| crystal | space group | system | theory | result |
|---|---|---|---|---|
| Ni2Sn | Fd-3m, cubic | - | BEEF-vdW | lowest zone-center optical phonon frequency (negative if imaginary) -63.09 cm^-1 |
| Pd2Ni | I4/mmm, tetragonal | [001] axis strained uniaxially by +2% | EAM (force field) | lowest zone-center optical phonon frequency (negative if imaginary) 111.8 cm^-1 |
| LiSc2NbO6 | R3 | +4.5% biaxial strain in the (0001) plane, other dimensions held | MACE-MPA-0 (machine-learned potential) | lowest zone-center optical phonon frequency (negative if imaginary) 137.5 cm^-1 |
| Cd3Be2SeTe4 | I-4m2, tetragonal | - | PBEsol | lowest zone-center optical phonon frequency (negative if imaginary) 24.33 cm^-1 |
| La2Cu3Si | Pmm2, orthorhombic | - | SevenNet-l3i5 (machine-learned potential) | lowest zone-center optical phonon frequency (negative if imaginary) 67.66 cm^-1 |
| alpha-LiIO3 | - | +1.6% biaxial strain parallel to (0001), zero out-of-plane strain | PET-OMAD-S+D3(BJ) (machine-learned potential) | lowest zone-center optical phonon frequency (negative if imaginary) 130.7 cm^-1 |
| Ba2PbF6 | Immm, orthorhombic | +0.8% isotropic strain within the (010) plane | PBEsol | lowest zone-center optical phonon frequency (negative if imaginary) 27.88 cm^-1 |
| Hg2AsI2 | P-1, triclinic | - | rVV10 | lowest zone-center optical phonon frequency (negative if imaginary) 24.71 cm^-1 |
| CsYS2 | R-3m, rhombohedral | - | PBEsol | lowest zone-center optical phonon frequency (negative if imaginary) 63.38 cm^-1; average high-frequency dielectric constant 5.226; mean long-wavelength refractive index 2.286; birefringence Δn (ne − no) -0.151 |
| Fr2AgYBr2Cl4 | I4/mmm, tetragonal | - | PET-MAD-S 1.6 (machine-learned potential) | lowest zone-center optical phonon frequency (negative if imaginary) 28.98 cm^-1 |
| MoNbO4 | P-421m, tetragonal | - | PBEsol | lowest zone-center optical phonon frequency (negative if imaginary) 111.6 cm^-1 |
| GeSi5C2 | Amm2, orthorhombic | under 4.5 GPa | PBEsol | lowest zone-center optical phonon frequency (negative if imaginary) 68.28 cm^-1 |